compound & space group & system & method & remark & result \\
\hline
monoclinic zirconia & P2$_{1}$/c, no. 14 & Ga$_\text{Zr}$–Ta$_\text{Zr}$ complex, charge +1, spin 1/2, about C1 symmetry, nucleus: Zr with 7 O at 2.04 to 2.27 Å, 2.27 Å from the atom with the most spin & DD-PBE0 on HSE06 geometries & a lower, rearranged state exists & quadrupole coupling eQVzz/h of ⁹¹Zr -33.9 MHz; net spin on the atom (in its Voronoi cell) -0.013 electrons \\
HZO & Pc, no. 7 & Al$_\text{Zr}$–H$_\text{i}$ complex, polar orthorhombic phase, Hf and Zr in alternate (001) planes, charge -1, spin 1/2, about C1 symmetry, nucleus: Zr with 7 O at 2.09 to 2.48 Å, with the most spin & r2SCAN on HSE06 geometries & not checked against measurements; this charge is never the stable one & quadrupole coupling eQVzz/h of ⁹¹Zr 20.1 MHz \\